## SrHN in I4mm
rev-vdW-DF2 results
hole mass (harmonic mean over directions): 0.834 m_e

## Ga6PAs5 in C2
DFT-PBEsol results
hole mass (harmonic mean over directions): 0.094 m_e
shear modulus (Hill average): 44.81 GPa
Young's modulus (Hill average): 111.3 GPa
Poisson's ratio (Hill average): 0.242
Vickers hardness (empirical estimate): 6.766 GPa

## HgLiFrSe2 in I-4m2
DFT-PBEsol results
hole mass (harmonic mean over directions): 0.295 m_e
shear modulus (Hill average): 15.06 GPa
Young's modulus (Hill average): 37.72 GPa
elastic constant C11: 54.75 GPa
elastic constant C12: 10.57 GPa
elastic constant C13: 16.19 GPa

## Ba2Pb2Hf3ZrO12 in P-4m2
DFT-r2SCAN results
remark: doubtful
hole mass (harmonic mean over directions): 1.617 m_e

## LaCaPTe in R3m
DFT-r2SCAN results
hole mass (harmonic mean over directions): 0.417 m_e

## SnGeBi2Se5 in Cm
DFT-r2SCAN results
hole mass (harmonic mean over directions): 0.310 m_e

## BaTa2O6 in P-31m
TM results
hole mass (harmonic mean over directions): 1.107 m_e

## LiNa2PSe4 in I-4
AM05 results
hole mass (harmonic mean over directions): 0.961 m_e

## TlYGeBr6 in P312
mBEEF results
hole mass (harmonic mean over directions): 2.232 m_e

## ZrSHCl in R3m, 2D form, 1 layer
GLLB-SC results
hole mass (harmonic mean over directions): 0.628 m_e

## Mg2GeSe4 in I-42m
DFT-PBEsol results
remark: doubtful
hole mass (harmonic mean over directions): 1.215 m_e

## Ga4Se3STe2 in Cm
DFT-HSE06 results
hole mass (harmonic mean over directions): 0.522 m_e
energy of mixing from Ga2Se2Te and Ga2S2Te in the I41md structure: 0.410 meV/atom

## Al2Ga5In3P6As4 in C2
DFT-r2SCAN results
hole mass (harmonic mean over directions): 0.206 m_e
energy of mixing from In4AlP3As2 and Ga4AlP3As2 in the I-4m2 structure: 15.76 meV/atom

## SrV2O6 in C2/m
MS2 results
hole mass (harmonic mean over directions): 1.679 m_e

## LaInZnTe3 in P21/m
TM results
hole mass (harmonic mean over directions): 0.487 m_e

## PtHf3S8 in P2/m, 2D form, 1 layer
DFT-r2SCAN results
hole mass (harmonic mean over directions): 0.491 m_e

## Al4InAsP4 in Imm2
r²SCAN+D3(BJ) results
hole mass (harmonic mean over directions): 0.428 m_e

## BiGa2Mg4SbN8 in Pm
DFT-r2SCAN results
remark: doubtful
hole mass (harmonic mean over directions): 1.621 m_e

## GaAlAg2Se4 in Pc
DFT-HSE06 results
hole mass (harmonic mean over directions): 0.422 m_e
energy of mixing from AgAlSe2 and AgGaSe2 in the Pna21 structure: 1.134 meV/atom

## In2Na2AsP in P-1
DFT-PBEsol results
hole mass (harmonic mean over directions): 0.441 m_e
shear modulus (Hill average): 14.38 GPa
Young's modulus (Hill average): 37.54 GPa
highest zone-centre vibration of the computed cell: 272.6 cm⁻¹
energy of mixing from NaInP and NaInAs in the C2/m structure: 0.813 meV/atom
Poisson's ratio (Hill average): 0.306

## MoZnF6 in C2/m
DFT-r2SCAN results
remark: doubtful
hole mass (harmonic mean over directions): 6.344 m_e

## Mg6S4TeSe in P1
DFT-HSE06 results
hole mass (harmonic mean over directions): 0.684 m_e
energy of mixing from Mg3S2Se and Mg3S2Te in the Cm structure: 0.464 meV/atom

## AlIr2Ta2Sb in I-42d
DFT-PBEsol results
hole mass (harmonic mean over directions): 0.474 m_e
shear modulus (Hill average): 83.16 GPa
Young's modulus (Hill average): 219.0 GPa
elastic constant C11: 294.3 GPa
elastic constant C12: 153.5 GPa

## Hf2N2Se in P63/mmc
DFT-PBEsol results
hole mass (harmonic mean over directions): 0.394 m_e
shear modulus (Hill average): 77.31 GPa
Young's modulus (Hill average): 201.3 GPa
elastic constant C11: 280.7 GPa
elastic constant C12: 152.7 GPa

## ZrAg3NaS4 in P-43m
r²SCAN+rVV10 results
hole mass (harmonic mean over directions): 0.747 m_e

## Al2GaInCu4S8 in Amm2
PBEsol+D3(BJ) results
hole mass (harmonic mean over directions): 0.433 m_e

## Cs2Cu2Cd2SeS3 in Cm
r²SCAN+rVV10 results
hole mass (harmonic mean over directions): 1.387 m_e

## Hf2SSe3 in P21/m
OFR2 results
hole mass (harmonic mean over directions): 0.288 m_e

## Al4GaP2As3 in I-4m2
DFT-PBEsol results
hole mass (harmonic mean over directions): 0.249 m_e
shear modulus (Hill average): 42.90 GPa
Young's modulus (Hill average): 108.6 GPa
elastic constant C11: 143.3 GPa
elastic constant C12: 31.04 GPa

## CaRbCsH4 in Cmcm
DFT-HSE06 results
hole mass (harmonic mean over directions): 1.274 m_e
energy of mixing from Cs2CaH4 and Rb2CaH4 in the I4/mmm structure: 3.235 meV/atom

## In3AlO6 in P-6m2
DFT-PBEsol results
remark: doubtful
hole mass (harmonic mean over directions): 4.568 m_e

## TiSiO4 in I41/a
DFT-r2SCAN results
remark: doubtful
hole mass (harmonic mean over directions): 1.503 m_e